Computed values

CsCl-type HoMg(110) on top of orthorhombic P(010); r2SCAN+rVV10 (remark: this method failed a lab check: work of separation); work of separation per unit area 1.80 J/m2
cubic CdTe(110)/cubic CaF2(110) heterojunction, lattice match 2; r2SCAN+rVV10 with HSE06 band edges; valence-band edge of CdTe above that of CaF2 4.23 eV; conduction-band edge of CdTe above that of CaF2 -3.97 eV
AlGaAs (Al fraction 0.375)/InGaP (In fraction 0.4375) interface, (001) orientation, at the in-plane lattice constant of GaAs; HSE06 with spin–orbit coupling; conduction-band edge of In0.4375Ga0.5625P above that of Al0.375Ga0.625As -0.114 eV; valence-band edge of Al0.375Ga0.625As above that of In0.4375Ga0.5625P 0.257 eV; computed energy gap of Al0.375Ga0.625As 1.81 eV; computed energy gap of In0.4375Ga0.5625P 1.95 eV
fcc Cu(111) on top of monoclinic In6S7(001); r2SCAN+rVV10 (remark: this method failed a lab check: work of separation); work of separation per unit area 1.29 J/m2
tetragonal MoO2(100) on top of monoclinic Sc2Si2O7(110); r2SCAN+rVV10; smallest cross-interface atomic separation 2.02 Å; interface dipole barrier 1.21 eV
I4/mmm Mn2Au(110) on P63/mmc InSe(0001); r2SCAN+rVV10 (remark: this method failed a lab check: work of separation); work of separation per unit area 0.467 J/m2
orthorhombic ZnSb(100)/cubic BN(100) heterojunction; r2SCAN+rVV10 with HSE06 band edges; valence-band edge of ZnSb above that of BN 2.04 eV; conduction-band edge of ZnSb above that of BN -3.09 eV
Imma Zn2SnO4(001) [spinel (100)] on Pnma BaH2(001); r2SCAN+rVV10 with HSE06 band edges; valence-band edge of Zn2SnO4 above that of BaH2 -0.864 eV; conduction-band edge of Zn2SnO4 above that of BaH2 -1.93 eV
orthorhombic GdScO3(100)/cubic NaCl(110) heterojunction; r2SCAN+rVV10 with HSE06 band edges (remark: 4f levels left out); valence-band edge of GdScO3 above that of NaCl 1.53 eV; conduction-band edge of GdScO3 above that of NaCl 1.13 eV
aluminum orthotantalate in C2/m; r2SCAN; density 6.41 g/cm3; energy above the lowest-energy combination of other phases 7 meV atom⁻¹; crystal binding energy relative to isolated atoms 7.02 eV atom⁻¹; vs lab value: AlTaO4 (alumotantite, Pbcn): density 7.47 g/cm³
monolayer GaS/Ta2Se interface; r2SCAN+rVV10 with HSE06 band edges (remark: this method failed a lab check: a barrier's change between two contacts, against spectra); electron Schottky barrier 0.380 eV; hole Schottky barrier 2.89 eV
Rh(001)/Li2O(110); r2SCAN+rVV10; interface spacing 2.14 Å